Computed values

Crystal & Space group & Method & Formation energy [eV/atom] \\
\hline
copper iron silicide (Cu$_3$FeSi$_4$) & R3 & PET-OMat-S (machine-learned potential) & 0.05 \\